First-principles data

## monoclinic InAlSc2YN5 (Cm, no. 8)
PBEsol results
remark: doubtful: the cell and its end members may not have kept one structure
mixing energy relative to YSc2In2N5 and YSc2Al2N5 in the Cm structure: 16.91 meV/atom